RPBE gives diffusion of the O interstitial or interstitialcy along the (11-21) twin boundary in WC-type TaN (remark: not checked against measurements) a segregation energy relative to the same defect in bulk TaN (negative = favourable) of -1.34 eV.